Calculated properties

At the RPBE//rev-vdW-DF2 level, the reaction CH3CHCH* → CH3CCH* + H* on Ir(100) shows an activation barrier from the adsorbed reactant of 0.10 eV.

At the RPBE//r²SCAN+rVV10 level, the reaction O-H* + SiF4 → O-SiF3* + HF (first ligand exchange) on (0001) surface of α-Al2O3, hydroxylated with 15.3 bridging OH per nm² (in-plane supercell area of 1.37 nm²) (remark: not checked against measurements; includes a rearrangement of the surface) shows an adsorption energy before reaction (negative if bound) of 0.41 eV.

At the DD-PBE0 on HSE06 geometries level, technetium at the zirconium position (Tc_Zr) in baddeleyite (ZrO2) (charge +1, spin 1, about C1 symmetry, nucleus: O with 1 Tc at 2.00 Å and 2 Zr at 2.10 to 2.11 Å, 2.0 Å from the atom with the most spin) shows an isotropic ¹⁷O hyperfine coupling a of -2.47 MHz, an axial ¹⁷O hyperfine coupling b (A∥ = a + 2b) of -2.86 MHz, a quadrupole coupling eQVzz/h of ¹⁷O of -4.07 MHz and a net spin on the atom (in its Voronoi cell) of 0.036 electrons.

At the r2SCAN meta-GGA level, an H atom (of a hydroxyl; nearest O at 0.976 and 2.01 Å; its O has Zn at 1.98 Å (which has 5 O), Zn at 2.19 Å (5 O), In at 2.28 Å (4 O)) at interstitial H (charge -1; as a hydroxyl; nearest metals Zn at 2.5 Å, Zn at 2.7 Å, In at 2.7 Å, In at 3.0 Å and In at 3.0 Å) in amorphous In-Zn oxide (In:Zn = 2:1) (remark: such values missed their lab check, which had only other elements; a learned potential made the glass; the structure isn't a minimum in HSE06; it may ionize in a larger cell; metals trap two of the electrons, and in HSE06 such forms are almost never as stable as charge +1; includes a lasting rearrangement of the glass) shows a quadrupole coupling C_Q of ²H of 0.260 MHz and a field-gradient asymmetry η of 0.01.

According to r²SCAN+rVV10, Nb on W's site beside O on Se's site in free-standing monolayer 2H-WSe2 (remark: not checked against measurements) has a formation energy when neutral (from bcc Nb, O2 gas, bcc W and solid Se) of -2.93 eV.

According to rev-vdW-DF2, CH3Cl* → CH3* + Cl* on Cu(111) (remark: not checked against measurements) has a reaction energy (each species adsorbed separately) of -0.80 eV.

According to binary-encounter-Bethe (BEB) theory on G0W0 levels//ωB97X-D3(BJ), gaseous MoCl4I (name: tetrachloroiodomolybdenum) (remark: not checked against measurements) has a total electron-impact ionization cross section at 10 eV of 0.0649 Å², a total electron-impact ionization cross section at 12 eV of 1.08 Å², a total electron-impact ionization cross section at 15 eV of 4.57 Å², a total electron-impact ionization cross section at 20 eV of 10.7 Å², a total electron-impact ionization cross section at 30 eV of 18.2 Å² and a total electron-impact ionization cross section at 50 eV of 23.5 Å².

At the PBEsol ΔSCF on r²SCAN+rVV10 geometries level, an N atom (in C6H18N3Sn; bonded to 2 C and Sn, and to Ge of the surface; one of 2 alike) of reacted Sn(NMe2)4 (split into C6H18N3Sn (on Ge) and C2H6N (on Ge)) on clean Ge(100)-p(2×2) with buckled dimers (coverage 0.78 × 10¹⁴ cm⁻²) (remark: its lab check passed, but had no case like this; other products may be lower) shows a core-level N 1s binding energy (from the vacuum level of the adsorbate-free surface, calibrated to one measured line) of 403.68 eV.

At the PBEsol ΔSCF on r²SCAN geometries level, the gallium–sodium complex (Ga_Mg–Na_Mg) in rock-salt MgO (charge 0, atom: Na with 6 O at 2.20 to 2.22 Å, part of the defect) (remark: such values missed their lab check, which had only other elements) shows a core-level Na 1s binding-energy shift (relative to Na on Mg's site at charge -1) of 0.44 eV.

According to r²SCAN+rVV10, AlN(0001), with OH on three in four of the top Al atoms and H2O on the rest, after adsorbing 6.0 HF per nm² (1.00 nm² cell) (remark: a rebuilt layer, which a real surface needn't reach; the polar slab has an unscreened field; the starting surface has a lower form) has a mean Bader charge before the modification (surface N bonded to 1 H of the added atoms) of -2.49 e, a mean Bader charge after the modification (surface N bonded to 1 H of the added atoms) of -2.07 e, a mean length of the intact back bonds to Al before the modification (surface N bonded to 1 H of the added atoms) of 1.883 Å and a mean length of the intact back bonds to Al after the modification (surface N bonded to 1 H of the added atoms) of 1.882 Å.

According to r2SCAN meta-GGA, wurtzite CdS, space group P6₃mc (No. 186), doped with In at 2.78% of the Cd sites (5.5×10^20 cm^-3) (ordered neutral dopants, r2SCAN+rVV10 lattice parameters of the pristine host, spin-orbit coupling neglected) (remark: the same calculation in HSE06 missed its lab check) has an optical effective mass along c (undoped host with as many electrons in rigid bands) of 0.354 m_e and an optical effective mass perpendicular to c (undoped host with as many electrons in rigid bands) of 0.387 m_e.

At the HSE06 on r²SCAN geometries level, a Zn atom (bonded to 4 O; 3.05 Å from the defect) at interstitial H (charge +1; as a hydroxyl; nearest metals Zn at 2.4 Å, Zn at 2.5 Å, Zn at 2.7 Å, In at 2.8 Å and Zn at 3.0 Å) in In-Zn-O in the amorphous phase (In:Zn at. ratio 1:3) (remark: such values missed their lab check; a learned potential made the glass) shows a quadrupole coupling C_Q of ⁶⁷Zn of -16.5 MHz.